DFT results

PET-OMAD-S (machine-learned potential) predicts that SnHgS2 in P3m1 (remark: doubtful: it relaxed to a cell whose proportions differ from the given one's by over 8%) has a ΔE_f of -0.27 eV/atom. LDA gives Ba4Tl3InSb4 in Cm (remark: doubtful: it includes the strain energy of another functional's geometry) a ΔE_f of -0.70 eV/atom.